First-principles data

Crystal & Space group & Functional & Result \\
\hline
ordered Mg$_{0.4}$Zn$_{0.6}$O & R3m, No. 160 & PBEsol+D3 & hole mass (harmonic mean over directions) 0.823 m_e; shear modulus (Hill average) 36.73 GPa; Young's modulus (Hill average) 101.4 GPa; elastic constant C11 216.1 GPa; elastic constant C12 117.1 GPa \\
ordered Na$_{0.5}$Li$_{0.5}$S & P3m1, No. 156 & rSCAN & hole mass (harmonic mean over directions) 1.481 m_e \\